{"compound": "Pd3Bi2Se2", "space_group": "I213", "method": "r2SCAN", "absorption cross section per particle volume (C_abs/V) for a small sphere immersed in water, 400 to 700 nm [μm²/μm³]": 15, "absorption cross section per particle volume (C_abs/V) for a small sphere immersed in water, 700 to 1350 nm [μm²/μm³]": 5.7}
{"compound": "Sr2MgBi2", "space_group": "Cmc21", "method": "HSE06", "calculated Eg^dir [eV]": 1.01, "calculated SOC-corrected band gap [eV]": 0.47, "calculated direct band gap with SOC [eV]": 0.47}
{"compound": "CsCl-type YbZn", "method": "r2SCAN", "reflectance trough wavelength [nm]": 520, "reflectance at the dip [%]": 47}
{"compound": "AgBi4Te7", "space_group": "P-3m1", "method": "r²SCAN+rVV10", "4d orbital population per Ag atom (occupied states)": 9.8, "centroid of the occupied Ag 4d PDOS (EF = 0) [eV]": -4.03, "6s orbital population per Bi atom (occupied states)": 1.9, "centroid of the occupied Bi 6s PDOS (EF = 0) [eV]": -10.83, "6p orbital population per Bi atom (occupied states)": 2.6, "5s orbital population per Te atom (occupied states)": 1.9}
{"compound": "HfMo3", "space_group": "Immm", "method": "r2SCAN", "elastic stiffness constant C44 [GPa]": 112, "elastic stiffness constant C55 [GPa]": 68.5, "elastic stiffness constant C66 [GPa]": 67.2}
{"compound": "Pd2PtCd", "space_group": "Cmmm", "method": "r2SCAN", "N(EF) with SOC [per eV per atom]": 0.59}
{"compound": "AgUNbO6", "space_group": "P-31c", "method": "r2SCAN", "E(VB) − E(VB−1) [eV]": 0.02}
{"compound": "La2Pd3PtSb4", "space_group": "P-4m2", "method": "r2SCAN", "average Bader volume of La [Å^3]": 23.4, "average Bader volume of Pd [Å^3]": 21.1, "average Bader volume of Pt [Å^3]": 24.1, "average Bader volume of Sb [Å^3]": 23.9}
{"compound": "NaCrV2O7", "space_group": "C2", "method": "r²SCAN+U", "net magnetic moment μ [Bohr magnetons per atom]": 0.00}
{"compound": "BaCu2Ga2", "space_group": "C2/c", "method": "r2SCAN", "mean net atomic charge of Ba from Bader analysis [e]": 1.28, "mean net atomic charge of Cu from Bader analysis [e]": -0.47, "mean net atomic charge of Ga from Bader analysis [e]": -0.17}
{"compound": "Y5BiSe5", "space_group": "C2/m", "method": "HSE06", "calculated bandgap energy [eV]": 0.00}
{"compound": "Sr8Fe3N8", "space_group": "C2/m", "method": "HSE06", "calculated bandgap energy [eV]": 0.00}